Computed values

Task: estimate the r2SCAN+D4 result for a neutral O-site vacancy (site 3 of 3) in LaTeO4F in C2/m, no. 12 (28-atom simulation cell, with respect to the elemental phases) (remark: doubtful: it includes the strain energy of another functional's geometry).
Answer: defect formation energy 1.3 eV

Task: estimate the optPBE-vdW result for a neutral Ni-site vacancy (site 2 of 4) in PdNi3N in Cm, no. 8 (30-atom simulation cell, with respect to the elemental phases) (remark: doubtful: it includes the strain energy of another functional's geometry).
Answer: defect formation energy 1.2 eV

Q: What does SevenNet-0 (machine-learned potential) give for a neutral S-site vacancy (site 3 of 3) in BeY3CrS7 in P63, no. 173 (24-atom simulation cell, with respect to the elemental phases) (remark: not the ground state)?
A: The defect formation energy is 2.3 eV.

Q: What does PET-OMat-S (machine-learned potential) give for a neutral Sn-site vacancy in Sr2SnSb2 in P4/mbm, no. 127 (30-atom simulation cell, with respect to the elemental phases)?
A: The defect formation energy is 0.2 eV.

Task: estimate the MS0 result for a neutral Sr vacancy in Sr2HfPtO6 in C2/m (30-atom cell, from the pure elements) (remark: doubtful: it includes the strain energy of another functional's geometry).
Answer: defect formation energy 7.7 eV

Q: What does r²SCAN give for a neutral Mn-on-Pt antisite defect (site 1 of 4) in Sc2MnPt9 in P4/mmm, no. 123 (24-atom simulation cell, with respect to the elemental phases)?
A: The defect formation energy is -0.4 eV.

Task: estimate the r²SCAN result for a neutral Mo-site vacancy (site 2 of 4) in Mo7Ag in C2/m, no. 12 (Ag-rich environment, 32 atoms per supercell).
Answer: defect formation energy 2.5 eV

Task: estimate the HSE result for a neutral S-site vacancy (site 2 of 4) in PbSn3S4 in Pm, no. 6 (32-atom simulation cell, with respect to the elemental phases) (remark: doubtful: it includes the strain energy of another functional's geometry).
Answer: defect formation energy 2.0 eV

Q: What does GGA-PBEsol give for neutral interstitial Rh in La2Rh4InSn3 in P-4m2, no. 115 (30-atom simulation cell, with respect to the elemental phases)?
A: The defect formation energy is 0.4 eV.

Task: estimate the optB88-vdW result for a neutral Mn vacancy in Mn2FeC6N6 in P-31m (30-atom cell, from the pure elements) (remark: doubtful: it includes the strain energy of another functional's geometry).
Answer: defect formation energy 2.7 eV

Task: estimate the GGA-PBEsol result for a neutral S-site vacancy in BaZnS2O8 in P-3, no. 147 (36-atom simulation cell, with respect to the elemental phases).
Answer: defect formation energy 13.7 eV

Task: estimate the HSE result for neutral interstitial Al in Sc6Al2CO in Fm-3m, no. 225 (30-atom simulation cell, with respect to the elemental phases) (remark: doubtful: it includes the strain energy of another functional's geometry).
Answer: defect formation energy 3.7 eV

Task: estimate the r2SCAN+rVV10 result for a neutral Ti-site vacancy (next to 1 C and 5 N) in Ti2NbCN2 in I4mm, no. 107 (54-atom simulation cell, with respect to the elemental phases).
Answer: defect formation energy 4.0 eV

Q: What does PET-OMAD-S (machine-learned potential) give for neutral He in an interstitial position in Cu6InO8Cl in Fm-3m, no. 225 (32-atom simulation cell, with respect to the elemental phases)?
A: The defect formation energy is 0.9 eV.

Task: estimate the PET-MAD-S 1.6 (machine-learned potential) result for a neutral Hf-site vacancy in LaHfGe3 in P63/mmc, no. 194 (30-atom simulation cell, with respect to the elemental phases).
Answer: defect formation energy 1.9 eV

Q: What does r²SCAN give for a neutral vanadium-site vacancy in VTaO4 in I-4m2, no. 119 (30-atom simulation cell, with respect to the elemental phases)?
A: The defect formation energy is 3.4 eV.